Computed values

## orthorhombic Sr4InBi8 (space group Pmm2, #25)
r2SCAN+rVV10 results
nearest neighbours (In–Bi): 2.97 Å
nearest neighbours (Bi–Bi): 3.18 Å
nearest neighbours (Sr–Bi): 3.41 Å
nearest neighbours (Sr–In): 3.67 Å